Simulation summary

Q: What does DFT-r2SCAN give for an O atom (bonded to 2 In and 1 Ga; 2.55 Å from the defect) at an O vacancy holding one H (charge +1; as H on metal; the missing O was bonded to 1 In and 2 Ga; nearest metals Ga at 1.7 Å, In at 2.1 Å, Ga at 2.3 Å, Ga at 3.2 Å and Ga at 3.4 Å) in amorphous oxide of In and Ga in the atomic ratio 1:5 (remark: such values missed their lab check; a learned potential made the glass)?
A: The NQCC C_Q for ¹⁷O is 3.82 MHz and the EFG tensor asymmetry is 0.46.

Task: estimate the rev-vdW-DF2 result for the reaction SiH3Cl* → SiH3* + Cl* on Si-terminated CoSi2(111) precovered with 2.7 Me-amd per nm² (1.49 nm² cell, Me-amd: N,N'-dimethylacetamidinate) (remark: this method missed its lab check on clean surfaces' barriers; the layer has a lower arrangement that the search missed; the saddle is mainly another motion than the bond's breaking).
Answer: barrier height from the adsorbed reactant to the transition state 0.79 eV

Task: estimate the r2SCAN with semicore states result for a Ga atom (bonded to 4 O at 1.82 to 1.89 Å) (the lower in coupling of 2 such) in non-crystalline In–Ga–Zn oxide with [In]:[Ga]:[Zn] = 4:1:1 (defect-free, quenched sample 7) (remark: such values missed their lab check; a learned potential made the glass).
Answer: ⁷¹Ga NMR quadrupolar coupling parameter C_Q 13.5 MHz

Q: What does r2SCAN+rVV10 give for the reaction Si-O + HBr → Si-Br + H-O of one molecule with one Si-O bond in amorphous SiO2 of ordinary density, built by bond switching (at one 1.64 Å bond picked for a low transition state, with the attacked Si bonded to 4 O, and the leaving O to 2 Si at an angle of 113° to the bond) (remark: the glass is a bond-switching model; the highest of 2 saddles; rough, as the saddle's unstable mode wasn't resolved)?
A: The zero-point energy (ZPE) contribution to the transition state energy, referenced to the isolated molecule and the empty glass is 0.12 eV.

Q: What does PBEsol on r2SCAN geometries give for Cr on Hf's site in HfB2 [P6/mmm] (remark: not checked against measurements; may not be converged with the cell's size)?
A: The heat of solution of chromium (references: bulk Cr and bulk Hf) is 3.42 eV.

Task: estimate the PBE0-D3(BJ)/SMD//B3LYP-D4 result for the aqueous cleavage of the Al-O bond of [Al(OH)3-OSi(OH)3]⁻ (a cluster model of a silicate of Al) by H2O2 (keeping its O-O bond) (3 further explicit waters, etchant at 1 mol/L, a path on which the metal first binds the new group) (remark: this method missed its lab check; the metal has fewer neighbors than in many solids, so may react far more easily than its film; the metal may hold too few waters; ωB97M-V's barriers on metals are below measured ones; forms with a further bridge, which can be much lower, were left out).
Answer: common logarithm of the transition-state theory (TST) rate per bond per second in 1 molar etchant at 25 °C 0.2

Task: estimate the ωB97M-V/SMD//B3LYP-D4 result for Si nitride Si-N scission by H3PO4 (Si(NH2)3-NH2 cluster, aqueous phase) (4 further explicit waters, etchant at 1 mol/L, associative path) (remark: this method missed its lab check; ωB97M-V's Si-N barriers are far below those from measured etch rates).
Answer: ΔG‡ at 25 °C (maximum rise in G from the reactants or any prior minimum) 49.6 kJ/mol and common logarithm of the transition-state theory (TST) rate per bond per second in 1 molar etchant at 25 °C 4.1

Q: What does BEEF-vdW on rev-vdW-DF2 geometries give for an ordered monolayer of the carboxylic acid C12H25NO2 (R-COOH → RCOO* + H*, R = 11-aminoundecyl, H* on a surface anion) on clean GaN(10-10) (4.06 molecules per nm², 2 per cell) (remark: this kind of calculation missed its lab check; such changes were mostly too negative)?
A: The work function change upon coating (vacuum level shift, no band bending) is -0.71 eV.

Task: estimate the RPBE + harmonic transition-state theory on rescaled rev-vdW-DF2 geometries and vibrations result for Cl diffusion into the Al/Rh-terminated RhAl(110) surface (1.3 Cl atoms/nm², from its most stable site on the surface to that 2.15 to 4.3 Å deep) (remark: not checked against measurements; the saddle leads to a state with a displaced host atom).
Answer: log₁₀(k/s⁻¹) at 200 °C -75.2, log₁₀(k/s⁻¹) at 300 °C -60.0 and log₁₀(k/s⁻¹) at 400 °C -49.3

Q: What does r2SCAN molecular dynamics give for the recoil ejection of Hf from the surface of HfO2(-111) (monoclinic), bare slab with 0.8 HF per nm² added (kick along the outward normal to the Hf atom, which has 6 Hf-O and 1 Hf-F bonds to the surface and lies 1.71 Å below the highest atom, 1.31 nm² cell at 0 K, one trajectory after a recoil of 25.3 eV, the departing fragment being the kicked atoms with any ligands that hung on them, less any that have broken away)?
A: The force opposing the fragment's departure at 113.43 fs is 0.25 eV/Å, the force opposing the fragment's departure at 146.25 fs is 2.16 eV/Å, the force opposing the fragment's departure at 177.22 fs is -2.78 eV/Å, the force opposing the fragment's departure at 206.95 fs is 0.30 eV/Å and the force opposing the fragment's departure at 241.94 fs is -3.01 eV/Å.

Task: estimate the rev-vdW-DF2 result for the reaction Rh(MeCp)* + O* → Rh(cyclo[C(CH2)CHCHCHCH])* + OH* on Rh(100) (remark: this method missed its lab check; a ligand is bound by another atom than usual; an adsorbate's ring lies on the surface, and has nearly left its metal; the barrier may be far too high, as the path may not begin at the reactant's lowest pose).
Answer: reaction barrier referenced to the separately adsorbed reactants 1.10 eV

Q: What does r2SCAN+rVV10//rev-vdW-DF2 give for HCHO adsorbate on Ir(111) predosed with 1.9 hfac per square nanometre (1.61 nm² cell, hfac: hexafluoroacetylacetonate) (remark: the same calculation in rev-vdW-DF2 missed its lab check on clean surfaces)?
A: The surface binding energy of the adsorbate, Eb (negative if bound) is -1.31 eV.

Q: What does PBE0-D3(BJ)/SMD//B3LYP-D4 give for hydrolytic cleavage of the silicon–carbon bond of the low-k organosilicate model compound Si(OH)3-CH3 by H3O⁺ in aqueous acid (6 further explicit waters, etchant at 1 mol/L, dissociative path) (remark: this method missed its lab check; the change with temperature is unreliable; probably too high, as the hydronium must stay beside the bond)?
A: The common logarithm of the transition-state theory (TST) rate per bond per second in 1 molar etchant at 80 °C is -13.3 and the common logarithm of the transition-state theory (TST) rate per bond per second in 1 molar etchant at 160 °C is -10.2.

Q: What does transition-state theory on r2SCAN+rVV10 give for a single Co adatom on 1 ML pseudomorphic Cu/Pt(111) (remark: not checked against measurements; it's partly embedded in the top layer; the added element's arrangement is assumed; the prefactor is assumed, and may be tenfold off)?
A: The single-path rate of place exchange between adatom and surface atom at 25 °C is 2.6e+10 s⁻¹ and the single-path rate of place exchange between adatom and surface atom at 100 °C is 7.3e+10 s⁻¹.

Q: What does r2SCAN+rVV10//rev-vdW-DF2 give for (CH3)2NNH2(ads) on Ru(0001) precovered with cyclopentadienyl (Cp) groups at 1.9 per nm² (1.59 nm² cell) (remark: the same calculation in rev-vdW-DF2 missed its lab check on clean surfaces; the clean surface's cell may differ in width)?
A: The change in adsorption energy relative to the clean surface (positive = weaker binding) is 0.54 eV.

Task: estimate the HSE06-D3(BJ) on r2SCAN+rVV10 geometries result for unsupported single-layer h-BN containing one N monovacancy (V_N) with a single Cl atom on it (the relaxed defect's two sides differ, and one is called the upper, where it lands from below).
Answer: calculated Eg at Γ (71-atom periodic sheet) 5.02 eV

Q: What does DFT-r2SCAN give for an In atom (bonded to 5 O; 3.43 Å from the defect) at an O vacancy (charge 0; the missing O was bonded to 4 In; nearest metals In at 2.0 Å, In at 2.2 Å, In at 2.5 Å, In at 2.5 Å and In at 3.4 Å) in amorphous In2O3 (remark: not checked against measurements; a learned potential made the glass; it may ionize in a larger cell; with the core hole its sign may differ)?
A: The initial-state contribution to the In 1s binding energy shift from the average over In atoms in the defect-free film is 0.22 eV and the initial-state In 1s core-level binding energy shift relative to the same atom in the defect-free structure is 0.03 eV.

Task: estimate the r2SCAN+rVV10 result for an O atom (bonded to H and C, and to Al of the surface) of intact adsorbed hexafluoroacetylacetone (enol) on clean Al(111) surface (coverage 0.91 per nm²).
Answer: bond distance R(O–H) 0.97 angstrom, bond distance R(O–C) 1.50 angstrom, bond length between adsorbate O and surface Al 2.01 angstrom and height h above the top non-H atom of the adsorbate-free slab 2.2 angstrom

Task: estimate the DD-RSH-CAM result for a tungsten interstitial in cubic Al3 As4 In1 [P-43m] (an ordered alloy) (remark: a lower state may be missing; this method missed its lab check on levels).
Answer: emission linewidth at 300 K for hole capture by the 0 charge state 0.23 eV

Task: estimate the r2SCAN with half a core hole result for an O atom (neighbours Ga at 1.86 Å (which has 5 O), Ga at 1.86 Å (3 O), Ga at 2.16 Å (5 O); 3.13 Å from the defect) at an O vacancy (charge 0; the missing O was bonded to 1 In and 2 Ga; nearest metals Ga at 1.4 Å, Ga at 1.5 Å, In at 2.3 Å, In at 3.3 Å and In at 3.7 Å) in a-InGaZnO4 cooled at a rate of 270 × 10¹² K/s (1 eV broadening, energy scale calibrated to ZnO's measured peak) (remark: such values missed their lab check; a learned potential made the glass; includes a lasting rearrangement of the glass).
Answer: X-ray absorption onset E_onset at the O K edge (0.25 Mb criterion) 531.86 eV, O K-edge XAS centroid (528–548 eV) 538.89 eV, O K-edge XANES peak energy (peak 1 of 2) 535.0 eV and O K-edge XAS peak position (peak 2 of 2) 539.6 eV

Task: estimate the r2SCAN-D4/SMD//B3LYP-D4 result for scission of the Zn-O linkage in Zn(OH)(H2O)2-OSn(OH)3, a cluster model for an oxide containing In, Ga, Zn or Sn such as IGZO or ITO, by H2C2O4 in water (3 further explicit waters, etchant at 1 mol/L, a path on which the metal first binds the new group) (remark: this method missed its lab check; the metal has fewer neighbors than in many solids, so may react far more easily than its film; the metal may hold too few waters; ωB97M-V's barriers on metals are below measured ones; forms with a further bridge, which can be much lower, were left out).
Answer: ΔG‡ at 25 °C (maximum rise in G from the reactants or any prior minimum) 11.4 kJ/mol and common logarithm of the transition-state theory (TST) rate per bond per second in 1 molar etchant at 25 °C 10.8

Task: estimate the DFT-r2SCAN result for hexagonal tantalum mononitride [P-62m] (ε-phase structure, in shear on (11-20) along [0001], other stresses relaxed).
Answer: ΔV/V0 at shear strain γ = 1.4% 0.0 %, ΔV/V0 at shear strain γ = 3.5% 0.1 %, ΔV/V0 at shear strain γ = 7% 0.4 %, ΔV/V0 at shear strain γ = 10.5% 0.9 %, ΔV/V0 at shear strain γ = 14% 1.6 % and ΔV/V0 at shear strain γ = 17.5% 2.5 %

Q: What does PBEsol ΔSCF on r2SCAN+rVV10 geometries give for a surface F atom (bonded to Al; 0.1 Å below the adsorbate-free surface's top heavy atom; one of 4 alike) beside intact adsorbed TiCl4 on F/AlN(0001) at θ = 0.75 F per surface Al (coverage 1.00 per nm²) (remark: its lab check passed, but had no case like this; the slab has an unscreened polarization field; the slab's own field lowers the top's lines by roughly 0.55 eV against the substrate's; a bond of the surface opens)?
A: The F 1s core ionization energy (relative to the vacuum level of the surface with no adsorbate, calibrated using one experimental peak) is 690.00 eV.

Task: estimate the HSE06 on r2SCAN geometries result for Cd on Al's site at the Al core of the 90° Shockley partial in AlSb [F-43m] (Burgers vector 1/6⟨112⟩, line along ⟨110⟩, glide plane (111), core structure: glide set, with the double-period reconstruction, one defect per 17.5 Å of line) (remark: not checked against measurements).
Answer: stable q (core site, EF − EV = Eg/2) -1 e and lowest-formation-energy charge state in the bulk crystal, EF at midgap -1 e

Task: estimate the ωB97M-V//ωB97X-D3(BJ) result for gas-phase abstraction from Ta(CH3O)5 by NH2 to form Ta(CH3O)4(HCHO) and NH3 (remark: this method missed its lab check on activation energies).
Answer: ΔH‡ (298 K, doublet path, vs. separated reactants) -28.7 kJ/mol

Q: What does LAK on r2SCAN geometries give for a Ga atom (bonded to 5 O at 1.88 to 1.95 Å) in amorphous oxide of In and Ga in the atomic ratio 2:1 (defect-free, quenched sample 7) (remark: such values missed their lab check; a learned potential made the glass)?
A: The ⁷¹Ga NMR quadrupolar coupling parameter C_Q is 20.6 MHz.

Task: estimate the r2SCAN ΔSCF on r2SCAN+rVV10 geometries result for a C atom (bonded to 3 H and O) of intact adsorbed SiMe3(OMe) on clean Ge(100)-p(2×2) with buckled dimers (coverage 0.78 per nm²) (remark: its lab check passed, but had no case like this).
Answer: C 1s core ionization energy (relative to the vacuum level of the surface with no adsorbate, calibrated using one experimental peak) 291.52 eV

Q: What does B3LYP-D4/C-PCM give for intermediate II of the aqueous-phase hydrolysis of Si–N in Si(NH2)3–N(CH3)SiH3 (SiCN cluster) (3 further explicit waters, in pure water, associative path; at this point: adduct)?
A: The r(Si–N_leaving) is 1.755 angstrom and the angle subtended at the central atom by the added group and the leaving group is 114 deg.

Q: What does DFT-HSE06 give for C on O's site with added H near the interface of amorphous SiO2 on amorphous InGaZnO4 (model 2) (1.9 Å into the amorphous InGaZnO4 from interface 1) (remark: one site in one model; its depth differs with its charge)?
A: The total spin magnetization in charge state 0 is 1 μB and the largest atomic Hirshfeld spin population, on C, charge state 0 is 0.54 μB.

Q: What does RPBE give for Ta on the Co site at the CSL interface between Si-terminated CoSi2(111) and β-Si3N4(0001) (one solute atom per 0.49 nm², matched at 4:1 surface cells, rotated by 0°, Si3N4 strained by -1.2% and -1.2%) (remark: not checked against measurements; an idealized interface, with no sites tried inside the Si3N4; depends on the coverage, as the cell is narrow)?
A: The segregation energy from its most stable form, off the lattice sites beside an empty Co site, in bulk CoSi2 (negative if bound) (most stable site) is -0.96 eV.

Q: What does ωB97M-V/SMD//B3LYP-D4 with no outer waters give for [Rh(NH3)2(H2O)4]³⁺ in aqueous solution (octahedral, singlet)?
A: The HOMO energy level (E_HOMO) is -11.526 eV, the LUMO energy (may be a diffuse state) is -0.371 eV, the continuum solvation energy is -1940.8 kJ/mol and the dipole moment μ about the centre of mass is 3.38 D.

Q: What does PBE0-D3(BJ)//ωB97X-D3(BJ) give for gaseous YH(tBu)2 (name: bis(tert-butyl)hydridoyttrium) (remark: not checked against measurements)?
A: The vertical ionization potential is 7.01 eV, the IE_ad (rearranged cation structure) is 6.33 eV, the adiabatic electron affinity (anion optimises to a rearranged structure) is 0.67 eV and the VDE of the rearranged anion is 0.84 eV.